Calculated properties

crystal, space group, case, theory, remark, result
IrAgGe2, Pmn21, "(100) surface, 3.7 Å film", PBEsol, -, nearest-neighbor distance averaged over all atoms 2.524 angstrom; film thickness t from the outermost nuclear positions 2.753 angstrom; smallest interatomic separation 2.523 angstrom
hexagonal RhAl3, P63/mmc, "(11-20) facet, 8.5 Å film", r2SCAN, -, nearest-neighbor distance averaged over all atoms 2.479 angstrom; film thickness t from the outermost nuclear positions 6.587 angstrom; smallest interatomic separation 2.369 angstrom
monoclinic CdSbO2Cl, P21/m, "(110) facet, 9.9 Å film", HSE06, -, nearest-neighbor distance averaged over all atoms 2.159 angstrom; film thickness t from the outermost nuclear positions 9.070 angstrom; smallest interatomic separation 1.951 angstrom
monoclinic Tl2ReBr6, C2/m, "ultrathin sheet, 2 layers", r2SCAN+rVV10, not the ground state, nearest-neighbor distance averaged over all atoms 2.689 angstrom; geometric thickness (center to center of the outermost atoms) 9.019 angstrom; average interlayer spacing 6.089 angstrom
SrPdAuSi2, I-4m2, "(100) surface, 4.3 Å film", r2SCAN, -, nearest-neighbor distance averaged over all atoms 2.542 angstrom; film thickness t from the outermost nuclear positions 2.468 angstrom; smallest interatomic separation 2.404 angstrom
tetragonal LaY3Ag2, P4/mmm, "(110) facet, 5.1 Å film", r2SCAN, -, nearest-neighbor distance averaged over all atoms 2.978 angstrom; film thickness t from the outermost nuclear positions 2.531 angstrom; smallest interatomic separation 2.921 angstrom
monoclinic Ti2Ta2C3, C2/m, "(001) facet, 5.2 Å film", r2SCAN, -, nearest-neighbor distance averaged over all atoms 2.106 angstrom; film thickness t from the outermost nuclear positions 3.599 angstrom; smallest interatomic separation 2.065 angstrom
tetragonal Co3Si, I4/mcm, "(101) facet, 8.0 Å film", PBEsol, -, nearest-neighbor distance averaged over all atoms 2.309 angstrom; film thickness t from the outermost nuclear positions 6.396 angstrom; smallest interatomic separation 2.227 angstrom
trigonal PdNiIn3, P-3m1, "(10-10) facet, 11.5 Å film", r2SCAN, -, nearest-neighbor distance averaged over all atoms 2.625 angstrom; film thickness t from the outermost nuclear positions 10.40 angstrom; smallest interatomic separation 2.496 angstrom
HfZn2Ga2, Cmcm, "(001) surface, 7.7 Å film", r2SCAN, -, nearest-neighbor distance averaged over all atoms 2.629 angstrom; film thickness t from the outermost nuclear positions 6.204 angstrom; smallest interatomic separation 2.511 angstrom
trigonal ScAu2AgGa2, P-3m1, "(11-20) facet, 8.9 Å film", r2SCAN, -, nearest-neighbor distance averaged over all atoms 2.674 angstrom; film thickness t from the outermost nuclear positions 6.959 angstrom; smallest interatomic separation 2.550 angstrom
tetragonal HfNbAu, P4/nmm, "(100) facet, 6.8 Å film", r2SCAN, -, nearest-neighbor distance averaged over all atoms 2.750 angstrom; film thickness t from the outermost nuclear positions 5.158 angstrom; smallest interatomic separation 2.735 angstrom
HfPd2Au6, C2/m, "(100) surface, 11.7 Å film", r2SCAN, -, nearest-neighbor distance averaged over all atoms 2.799 angstrom; film thickness t from the outermost nuclear positions 10.66 angstrom; smallest interatomic separation 2.727 angstrom
YPdZn, P-62m, "(10-10) surface, 12.5 Å film", r2SCAN, -, nearest-neighbor distance averaged over all atoms 2.730 angstrom; film thickness t from the outermost nuclear positions 10.94 angstrom; smallest interatomic separation 2.638 angstrom
orthorhombic PtAu5Cu6, Immm, "(001) facet, 5.9 Å film", r2SCAN, -, nearest-neighbor distance averaged over all atoms 2.639 angstrom; film thickness t from the outermost nuclear positions 4.049 angstrom; smallest interatomic separation 2.593 angstrom
cubic CrAl12, Im-3, "(001) facet, 11.2 Å film", r2SCAN, -, nearest-neighbor distance averaged over all atoms 2.625 angstrom; film thickness t from the outermost nuclear positions 9.958 angstrom; smallest interatomic separation 2.594 angstrom